Computed values

## a free-standing (112) film of 6 cation layers cut from anatase (I41/amd) TiO2, with 1 × (O replaced by 2 F) on each face per 29 Å² cell
PBEsol on r2SCAN+rVV10 geometries results
remark: not checked against measurements; these methods wrongly put other TiO2 phases below rutile
energy relative to the bulk rutile (P42/mnm) phase and free HF and H2O at 0 K: -42.1 meV per cation
energy of the crystal that it was cut from relative to the bulk rutile (P42/mnm) phase: -63.4 meV per cation

## Ge-substituted Pca2₁ Hf0.5Zr0.5O2, 6.25% of cation sites, fully relaxed, single Hf15Zr15Ge2O64 SQS
r2SCAN+rVV10 results
mean Born effective charge of Ge: 4.43 e
mean Born effective charge of Hf: 5.24 e
mean Born effective charge of Zr: 5.31 e
mean Born effective charge of O: -2.61 e

## alpha-Al2O3 [R-3c], vacancy of O next to interstitial H, charge 0, spin 1/2, about C1 symmetry, nucleus: Al with 5 O at 1.85 to 2.07 Å, 2.72 Å from the atom with the most spin
DD-PBE0 on HSE06 geometries results
remark: this charge is never the stable one; the isotropic part lacks core polarization
isotropic ²⁷Al hyperfine coupling a: 318 MHz
axial ²⁷Al hyperfine coupling b (A∥ = a + 2b): 17.3 MHz

## P(CF3) + CF3 dissociation channel of the isolated P(CF3)2 molecule
B2GP-PLYP-D3(BJ)//ωB97X-D3(BJ) results
remark: not checked against measurements
bond dissociation energy at 0 K: 2.66 eV

## the gas-phase dissociative ionization e⁻ + GeHMeCl2 → GeMeCl2 + H⁺ + 2 e⁻
ωB97M-V//ωB97X-D3(BJ) results
remark: not checked against measurements
thermochemical threshold energy at 0 K: 16.84 eV

## ZrO2 in the polar orthorhombic Pca2_1 structure with Al replacing 6.25% of the cations and O vacancies on 1.56% (compensating) and 3.12% (uncompensated) of the O sites, zero external stress, one Zr30Al2O61 SQS supercell, one domain, index 1 for the long axis and 3 for the polar axis, pointing along P relative to fluorite
LDA results
remark: not checked against measurements
elastic constant C11: 356 GPa
elastic constant C22: 376 GPa
elastic constant C33: 362 GPa
elastic constant C23: 134 GPa
elastic constant C13: 125 GPa
elastic constant C12: 156 GPa

## titanium carbide [Fm-3m, no. 225], cobalt diffusion by exchange with a vacancy, replacing titanium, with a titanium-site vacancy as its partner
optB86b-vdW on r2SCAN geometries results
remark: not checked against measurements; an upper bound; a lower path may be missing; activation energies built on it missed their lab check
migration barrier (in all three dimensions): 5.49 eV
top of the highest hop in which the guest moves (above the lowest guest-vacancy pair): 4.42 eV

## amorphous In-Ga-Zn oxide (In:Ga:Zn = 2:1:3), O atom (bonded to 2 In, 1 Ga and 1 Zn; 3.57 Å from the defect) at interstitial H (charge +1; as a hydroxyl; nearest metals Ga at 2.4 Å, In at 2.6 Å, In at 2.7 Å, In at 2.8 Å and In at 3.1 Å)
HSE06 on r2SCAN geometries results
remark: such values missed their lab check; a learned potential made the glass
quadrupole coupling C_Q of ¹⁷O: -3.52 MHz

## nitrogen-doped 4H-SiC (P6_3mc) containing 3.0×10²¹ cm⁻³ of substitutional N_Si (6.25% of that sublattice), neutral impurity under periodic boundary conditions, cubic-like (k) site surrounded by 4 C, site-symmetry group m (Cs), cell held at the undoped r2SCAN lattice, without spin-orbit coupling
HSE06 on r2SCAN geometries results
remark: not checked against measurements; another form is close in energy, and other methods may prefer it
shift of the conduction band edge on doping (aligned at the host's cores): 0.172 eV
spectral weight kept by the conduction band edge: 90 %
share of the conduction band edge on N: 1.6 %
spin splitting of the conduction band edge (minority minus majority): 0.032 eV

## amorphous In-Ga-Zn oxide (In:Ga:Zn = 1:4:1), In atom (neighbours O at 2.10, 2.10, 2.12, 2.14 and 2.17 Å; nearest metal Ga at 3.26 Å; 4.43 Å from the defect) at an O vacancy (charge +1; the missing O was bonded to 3 Ga and 1 Zn; nearest metals Ga at 1.7 Å, Ga at 2.0 Å, Ga at 2.4 Å, Zn at 2.6 Å and Ga at 3.6 Å)
r2SCAN results
remark: not checked against measurements; a learned potential made the glass; this method's Ga and In couplings were 30 to 70% too small in two measured radicals; the isotropic part lacks core polarization; this form is never the stable one in HSE06
isotropic ¹¹⁵In hyperfine coupling: 104 MHz
principal ¹¹⁵In hyperfine value (smallest in size): 102 MHz
principal ¹¹⁵In hyperfine value (middle in size): 103 MHz
principal ¹¹⁵In hyperfine value (largest in size): 107 MHz

## HF on the α-cristobalite SiO2(101) facet with 4.9 OCH3 moieties per nm², molecularly adsorbed at 0.61 per nm²
ωB97M-V//r2SCAN+rVV10 results
remark: not checked against measurements
adsorption energy (negative if bound): -0.50 eV

## rearranged OH-bearing amorphous InGaZnO4 surface at an adsorbed HCl coverage of 5.2 nm⁻², cell area 1.16 nm²
r2SCAN+rVV10 results
remark: a rebuilt layer, which a real surface needn't reach; from a provisional projection; one patch of a glass that a learned potential made
mean ICOHP of the intact back bonds to Ga, In, Zn before the modification (surface O bonded to 1 H of the added atoms): -4.76 eV
mean ICOHP of the intact back bonds to Ga, In, Zn after the modification (surface O bonded to 1 H of the added atoms): -3.37 eV

## freestanding (010)-oriented HfO2 thin film 6 cation layers thick, cut from the ferroelectric orthorhombic Pca2_1 phase, polar axis [001], H2O-covered surfaces (3 H2O/26 Å² each)
PBEsol on r2SCAN+rVV10 geometries results
remark: the same calculation in r2SCAN+rVV10 missed its lab check
surface energy (mean of both faces, relative to the crystal and free H2O at 0 K): -0.59 J/m2
energy change from the bare film (per H2O taken up, negative if favorable): -1.371 eV

## a-SiN:H ([H] = 20 at.%, cell composition Si44N62H26), reaction Si-N + CH3OH → Si-OCH3 + H-N of one molecule with one Si-N bond, mean from a sample of 3 typical bonds
r2SCAN+rVV10 results
remark: this method missed its lab check on reaction energies; the glass is a bond-switching model; many such bonds gave no path; at some sites the attacked bond doesn't fully break; at some sites it includes a lasting rearrangement of the glass
reaction energy (from the free gas and the empty glass, negative if favourable): 2.08 eV

## monolayer ZrSe2 on monolayer GaSe in antiparallel AbbA AcB stacking, stacking sequence read from the bottom up, capital letters denote anions, lattice-matched by strain
rev-vdW-DF2 results
remark: not checked against measurements
electrostatic potential step (vacuum above minus below): -172.6 mV

## Ge on the Zr sublattice at the 180° domain boundary on (010) in polar orthorhombic ZrO2 (Pca2_1, No. 29), tetragonal mode preserved across the wall, polar layers in registry, charge state 0, defect at (0, 0, 0) in the nonpolar parent cell, one defect per 54 Å² of wall
HSE06 on r2SCAN+rVV10 geometries results
remark: not checked against measurements
size of its energy difference between the two domains: 0.000 eV